Computed values

Q: What does ωB97M-V without VV10//ωB97X-D3(BJ) give for gaseous MoCpMe(CO)3 (name: tricarbonyl(cyclopentadienyl)(methyl)molybdenum)?
A: The net dipole moment is 3.56 D.

Q: What does HSE06 ΔSCF on r2SCAN geometries give for an O atom (of a hydroxyl; neighbours In at 2.23 Å (which has 6 O), In at 2.25 Å (6 O); H at 0.986 Å; 0.99 Å from the defect) at interstitial H (charge -1; as a hydroxyl; nearest metals Ga at 2.3 Å, In at 2.6 Å, In at 2.7 Å, Ga at 2.7 Å and In at 2.9 Å) in amorphous oxide with a metal composition of In:Ga:Zn = 2:2:1 (remark: a learned potential made the glass; the structure isn't a minimum in HSE06; metals trap two of the electrons, and in HSE06 such forms are almost never as stable as charge +1; without the cell's charged background, about 0.2 eV higher per unit of positive charge)?
A: The oxygen 1s core-level binding energy minus its mean value in the film without defects is 0.09 eV.

Q: What does LAK on r2SCAN geometries give for an H atom (neighbours In at 1.76 Å (which has 3 O), In at 2.29 Å (5 O); nearest O at 2.50 and 3.04 Å) at an O vacancy holding two H (charge +2; as one H on metal and a hydroxyl; the missing O was bonded to 2 In and 1 Ga; nearest metals In at 2.1 Å, In at 2.4 Å, Ga at 2.4 Å, Ga at 3.2 Å and Zn at 3.5 Å) in amorphous oxide with a metal composition of In:Ga:Zn = 3:1:2 (remark: such values missed their lab check, which had only other elements; a learned potential made the glass)?
A: The quadrupolar coupling C_Q(²H) is 0.065 MHz and the quadrupolar asymmetry parameter η_Q is 0.10.

Q: What does HSE06 on r2SCAN geometries give for In-doped SiGe (F-43m, 6.25% of Si sites substituted, 1.5×10²¹ cm⁻³) (ordered alloy phase, periodic dopants in the neutral charge state, undoped r2SCAN lattice vectors, spin-orbit effects omitted) (remark: not checked against measurements)?
A: The rms hole–defect scattering matrix element of the dopant multiplied by supercell volume Ω, for q = 0.80 Å⁻¹ at 0.36 eV from the valence band maximum is 140 eV Å³.

Q: What does DD-r2SCAN give for the V_O–V_O pair in α-quartz germanium(IV) oxide (lowest-energy structure taken separately for each charge) (remark: not checked against measurements)?
A: The Ω_rel at q = 0 is -17.2 Å³, the slope of the defect formation energy versus biaxial strain in the (001) plane (tensile positive) for charge state 0 is 44 meV/%, the rate of change of the formation energy with uniaxial-stress tensile strain along [100], q = 0, lowest value over orientations is 1 meV/% and the strain derivative of the defect formation energy for uniaxial stress along [100] (tensile strain positive), charge state 0, maximum over defect orientations is 25 meV/%.

Task: estimate the HSE06 result for As on Te's site in α-TeO2 in P41212 (remark: the host's gap may be too narrow; not checked against measurements).
Answer: (+1/-1) thermodynamic transition level above the valence band edge 1.43 eV and (+1/-1) thermodynamic transition level below the conduction band edge 2.78 eV

Task: estimate the RPBE-D3//r2SCAN+rVV10 result for HfCl4 adsorbed on GaN(0001), with OH on three in four of the top Ga atoms and H2O on the rest (coverage 0.95 per nm², intact) (remark: not checked against measurements; the slab has an unscreened polarization field; the surface is metastable, as it has a lower form; a bond of the surface opens).
Answer: adsorption energy E_ads (negative = exothermic) -1.44 eV

Q: What does PBEsol give for a single Mo adatom on Rh(110) (remark: the same calculation in r2SCAN+rVV10 missed its lab check on metal adatoms; the adatom is metastable, as it's lower once it enters or rearranges the surface)?
A: The ΔE_ads from the free atom (negative = exothermic) is -6.495 eV.

Task: estimate the PBEsol result for Ge-substituted ZrO2 with the tetragonal P42/nmc structure and an Ge cation fraction of 18.8% (fully relaxed Zr26Ge6O64 supercell, one special quasi-random structure) (remark: the same calculation in r2SCAN+rVV10 missed its lab check; the monoclinic phase is strongly distorted).
Answer: ΔE relative to the monoclinic phase -4.9 meV per formula unit

Task: estimate the LAK + defect scattering theory result for the point defect Al_i in ruthenium monoaluminide (RuAl) in Pm-3m, No. 221 (after kicking one ruthenium atom out of its site) (remark: not checked against measurements; may not be converged with the cell's size; less reliable, as a host atom has left its site; may depend on the cell's size).
Answer: specific residual resistivity (dilute limit) 22.1 μΩ cm per at.%

Q: What does B2GP-PLYP-D3(BJ)//ωB97X-D3(BJ) give for the gas-phase dissociation MoO2Cl(OtBu) → MoOCl(OtBu) + O (remark: not checked against measurements)?
A: The bond strength (BDE, 0 K) is 6.68 eV.

Q: What does B2GP-PLYP-D3(BJ)//ωB97X-D3(BJ) give for the gas-phase dissociative ionization e⁻ + Au(PMe3) → Au⁺ + PMe3 + 2 e⁻ (remark: not checked against measurements)?
A: The 0 K thermochemical limit for the reaction is 10.71 eV.

Task: estimate the HSE06 ΔSCF result for an O atom (bonded to 2 Si at 1.62 to 1.65 Å with an angle of 166°; 3.3 Å from the defect's centre; 0.6 Å into the amorphous Si4O5N2 from the interface) at a Si dangling bond (backed by three Si, a centre of the Pb family) with added F (charge 0; 0.9 Å into the Si from the interface) in a stack of Si4O5N2 on (001)-oriented Si (remark: atoms' shifts narrowly missed their lab check; one small model of the interface).
Answer: O 1s binding energy shift with respect to the same atom without the defect -0.06 eV

Task: estimate the optB88-vdW//rev-vdW-DF2 result for cyclo[C(CH3)(SiH2)CHCHCHCH]* → MeCp* + SiH2* on Si-terminated PtSi(011) (b < a < c) (remark: the same calculation in rev-vdW-DF2 missed its lab check).
Answer: reaction barrier measured from the adsorbed reactant 1.04 eV

Task: estimate the RPBE on rescaled r2SCAN geometries result for one Cl atom captured by the Si monovacancy in ruthenium monosilicide (RuSi) in Pm-3m, No. 221 (chlorine with 8 Ru and 6 Si in its coordination shell) (remark: not checked against measurements; the small cell strains the interstitial, raising its energy).
Answer: ZPE-uncorrected E_bind(Cl_i–vacancy) with attraction taken as positive 4.85 eV and zero-point-corrected vacancy binding energy E_bind of interstitial Cl (ZPE from r2SCAN, positive when binding is favorable) 4.87 eV

Q: What does rev-vdW-DF2 give for solid C8H24GeN4O4 (SMILES CN(C)[O][Ge]([O]N(C)C)([O]N(C)C)[O]N(C)C) (molecular crystal, sp. gr. P-1, Z(primitive) = 2)?
A: The average germanium–oxygen bond length is 1.800 Å, the closest intermolecular O···H contact is 2.37 Å, the closest intermolecular N···H contact is 2.70 Å and the closest intermolecular C···H contact is 2.82 Å.

Q: What does r2SCAN+rVV10//rev-vdW-DF2 give for surface-bound HN(CH3)2 on (10-11)-oriented hexagonal MoSi2 with silicon termination (remark: the same calculation in rev-vdW-DF2 missed its lab check on binding energies)?
A: The ΔG_ads (harmonic approximation, 200 °C, 10 Pa) is -0.06 eV, the ΔG_ads (harmonic approximation, 300 °C, 10 Pa) is 0.19 eV and the ΔG_ads (harmonic approximation, 400 °C, 10 Pa) is 0.45 eV.

Task: estimate the PBEsol result for Pca2₁ ZrO2 with 6.25% Ti on the cation sites (film orientation (111), -3% biaxial strain, Zr30Ti2O64 simulation cell, one quasi-random structure) (remark: not checked against measurements).
Answer: mean static dielectric constant at fixed strain 26.3, ε_⊥ (static, normal to the film plane, fixed strain) 28.6, average high-frequency dielectric constant ε_∞ 5.67, long-axis (a) static dielectric constant, strain-clamped 22.4, static dielectric tensor component ε_22 at constant strain 27.7 and static dielectric constant parallel to the polarization axis c at constant strain 28.8

Q: What does dielectric-dependent range-separated hybrid r2SCAN give for C on Se's site in free-standing monolayer 1T-ZrSe2 (remark: a shallow level, mostly set by the cell's size; depends on the cell's size; one charge is never the lowest in HSE06 (negative U); such values missed their lab check)?
A: The (-1/-2) thermodynamic transition level above the valence band edge is 0.74 eV, the (-1/-2) thermodynamic transition level below the conduction band edge is 1.08 eV and the absolute (-1/-2) transition level (vacuum level = 0) is -5.76 eV.

Q: What does ωB97M-V//ωB97X-D3(BJ) give for the gas-phase dissociative ionization e⁻ + RhCp(N2) → RhCp⁺ + N2 + 2 e⁻ (remark: not checked against measurements; a ground state's spin is unsure)?
A: The 0 K thermochemical limit for the reaction is 7.20 eV.

Task: estimate the PBEsol at r2SCAN's lattice result for the Bi_Si–N_Si pair in elemental silicon (Si) (trigonal C_3v center, charge q = 0).
Answer: ⟨d(N–Si)⟩ (defect N, 3 neighbors, 64-site cell, 1 k-point) 1.847 Å

Task: estimate the RPBE//rev-vdW-DF2 result for NH2* on Mo(321) (simulation cell of 1.11 nm² in the surface plane).
Answer: mean reaction energy per adsorbate for forming the adlayer from NH3(g) and H2(g), at 0.9 nm⁻² -1.31 eV, mean reaction energy per adsorbate for forming the adlayer from NH3(g) and H2(g), at 3.6 nm⁻² -1.22 eV, mean reaction energy per adsorbate for forming the adlayer from NH3(g) and H2(g), at 5.4 nm⁻² -1.05 eV, mean reaction energy per adsorbate for forming the adlayer from NH3(g) and H2(g), at 7.2 nm⁻² -0.91 eV, mean reaction energy per adsorbate for forming the adlayer from NH3(g) and H2(g), at 9.0 nm⁻² -0.74 eV and mean reaction energy per adsorbate for forming the adlayer from NH3(g) and H2(g), at 10.8 nm⁻² -0.53 eV

Q: What does PBE0-D3(BJ)/SMD//B3LYP-D4 with no outer waters and a literature proton hydration energy give for the aqueous equilibrium C4H5O6⁻ ⇌ C4H4O6²⁻ + H⁺ (ligand, in any protonation state: L-tartrate) (remark: the same calculation in ωB97M-V/SMD missed its lab check; the method's mean absolute error on like measurements is 3.8 log units)?
A: The pKa value at 25 °C is 6.3.

Q: What does HSE06 + one-dimensional multiphonon theory give for the P_Si–V_O pair in quartz (silicon(IV) oxide) in P3221, No. 154 (total magnetic moment 0 μB for q = +1 and 1 μB for q = 0, metastable configuration at q = 0) (remark: from an extrapolated curve; such values missed their lab check badly, and real capture can be far faster)?
A: The σ_n (direct multiphonon, 300 K, q = +1) is 3.6e-14 cm², the σ_n (direct multiphonon, 150 K, q = +1) is 8.7e-14 cm², the σ_n (direct multiphonon, 450 K, q = +1) is 2.1e-14 cm², the electron trapping coefficient at 300 K via direct multiphonon emission, trap charge state +1 prior to capture is 6.1e-07 cm³/s and the thermal activation energy of σ_n near 300 K, electron capture at q = +1 is -0.03 eV.